First-principles data

amorphous Al2O3 with 7.2 F per nm², C atom (bonded to H and 2 C) of intact adsorbed acetylacetone (enol), coverage 0.90 per nm² / r²SCAN on r²SCAN+rVV10 geometries (remark: one small patch, and a learned potential made the glass; the surface is metastable, as it has a lower form) / C Bader charge (ground state) 0.14 e / Bader charge on C in the core-hole state, including the charge of the hole -1.24 e / adsorbate's uptake of Bader electrons in response to core ionisation (overstates the charge transfer) 0.08
α-cristobalite SiO2 (101) with silanol number α_OH = 4.9 nm⁻² (single silanols), C atom (in C4H12N2Sn; bonded to 3 H and N; C-N 1.46 Å; one of 3 alike) of the adsorbed product of the step O-Sn(NMe2)3* + H → O-Sn(NMe2)2* + HNMe2 (earlier: Sn(NMe2)4 binds at O-H and loses NMe2 as HNMe2), coverage 0.61 × 10¹⁴ cm⁻² / r²SCAN on r²SCAN+rVV10 geometries (remark: the product may have lower forms) / C Bader charge (ground state) 0.34 e / Bader charge on C in the core-hole state, including the charge of the hole -0.78 e / adsorbate's uptake of Bader electrons in response to core ionisation (overstates the charge transfer) 0.09 / range (max − min) of C 1s shifts over like atoms in the initial-state approximation 0.21 eV
bare (0001)-oriented ruthenium surface, C atom (bonded to H and 2 C, and to Ru of the surface; one of 4 alike) of intact adsorbed benzotriazole, coverage 0.99 × 10¹⁴ cm⁻² / r²SCAN on r²SCAN+rVV10 geometries / C Bader charge (ground state) -0.05 e / Bader charge on C in the core-hole state, including the charge of the hole -1.13 e / adsorbate's uptake of Bader electrons in response to core ionisation (overstates the charge transfer) 0.87 / range (max − min) of C 1s shifts over like atoms in the initial-state approximation 0.28 eV
baddeleyite-type HfO2, carbon–vacancy complex (C_O–V_O), charge 0, on the O site with 3 Hf at 2.04 to 2.14 Å and the O site with 4 Hf at 2.14 to 2.25 Å, atom: C with 4 Hf at 2.08 to 2.24 Å and 1 O at 2.69 Å, part of the defect / r2SCAN / net Bader charge on C in the ground state -1.92 e